bare W(110) vs. hydroxylated monoclinic ZrO2(-111) (4.5 bridging OH nm⁻²), initial uptake of tetrakis(dimethylamido)hafnium after the inhibitor butanal (100 Pa; a layer with a one-molecule gap in each cell wherever it stays), precursor pressure of 10 Pa / transition-state theory on rev-vdW-DF2//r²SCAN+rVV10 (no better than guessing on published processes) (remark: this method missed its lab check on sticking probabilities; first steps on ideal surfaces, not a film's selectivity; this approach missed its lab check on selectivity; uptake on W(110) may be too high; uptake on ZrO2 is rough) / orders of magnitude by which uptake on W(110) is faster than on ZrO2 at 150 °C: -7.2 / orders of magnitude by which uptake on W(110) is faster than on ZrO2 at 250 °C: -7.9 / orders of magnitude by which uptake on W(110) is faster than on ZrO2 at 350 °C: -8.3